[HSE06-D3(BJ) on r2SCAN+rVV10 geometries] one Xe atom on free-standing monolayer h-BN with a 13-atom hole (the three rings about one B) whose 9 rim atoms each carry one H (remark: r2SCAN+rVV10 missed its lab check on the few such cases measured): energy of the physisorbed state relative to the separated adsorbate and surface = -0.246 eV
[RPBE//r2SCAN+rVV10] adsorbate-free GaSb(110), reaction Sb2(g) → Sb2* (adsorption of a growth species), surface supercell of 1.58 nm² (remark: not checked against measurements): Ead (< 0 for a bound adsorbate) = -1.12 eV
[RPBE on rescaled rev-vdW-DF2 geometries] atomic H on the N-terminated ε-TaN(10-11) surface, 1.2 H atoms/nm², most stable site (remark: the same calculation in rev-vdW-DF2 missed its lab check on pure metals): ΔE_H = E(H*) − E(*) − ½ E(H2, gas) = -0.80 eV
[r2SCAN+rVV10 on rescaled rev-vdW-DF2 geometries] atomic B on the Si/Ti-terminated TiSi(210) surface, axes b < c < a, 1.0 B atoms/nm², most stable site (remark: the same calculation in rev-vdW-DF2 missed its lab check on pure metals): energy change on dissociating gaseous BH3 into one B adatom and 3/2 H2(g) (negative if energy is released) = 0.61 eV
[rev-vdW-DF2//r2SCAN+rVV10] H/InN(000-1), reaction InCH3(g) → InCH3* (adsorption of a growth species), θ(H) = 3/4, in-plane cell area 1.30 nm² (remark: not checked against measurements): Ead (< 0 for a bound adsorbate) = -1.24 eV
[BEEF-vdW on rescaled rev-vdW-DF2 geometries] sulfur atom adsorbed on the Al/Co termination of CoAl(110), S coverage 1.5 atoms/nm², lowest-energy site (remark: the same calculation in rev-vdW-DF2 missed its lab check on pure metals): E_ads(S) vs. H2S(g) − H2(g) (exothermic if < 0) = -1.89 eV
[BEEF-vdW on rescaled rev-vdW-DF2 geometries] atomic C on the Ru(10-11) surface, 1.5 C atoms/nm², most stable site (remark: the same calculation in rev-vdW-DF2 missed its lab check on pure metals): ΔE_ads(C) vs. CH4(g) − 2 H2(g) (< 0 exothermic) = 0.70 eV
[HSE06-D3(BJ) on r2SCAN+rVV10 geometries] one Ar atom on free-standing monolayer 1H-MoS2 with a hole of one ring (three Mo and three S columns) (remark: r2SCAN+rVV10 missed its lab check on the few such cases measured; the empty sheet may be in a higher spin state): energy of the physisorbed state relative to the separated adsorbate and surface = -0.330 eV